DFT results

compound & case & theory & remark & stable charge state across the a-InGaZnO$_4$ band gap [e] \\
\hline
V_O with added F near the a-SiO$_2$/a-InGaZnO$_4$ interface (model 2) & 6.4 Å into the a-InGaZnO$_4$ from interface 2 & r2SCAN meta-GGA & one site in one model; shallow levels aren't counted & 1 \\
F-decorated O vacancy near the interface of amorphous Al$_2$O$_3$ on amorphous InGaZnO$_4$ & 2.0 Å into the a-Al$_2$O$_3$ from interface 1 & HSE06 hybrid DFT & one site in one model; shallow levels aren't counted & 1 \\
an O vacancy with added 2 H near the interface of amorphous HfO2 on amorphous InGaZnO4 & 2.4 Å into the amorphous InGaZnO4 from interface 1 & r2SCAN meta-GGA & one site in one model; shallow levels aren't counted; the passivant doesn't stay bonded at the defect; includes a wider rearrangement of the stack & 4 \\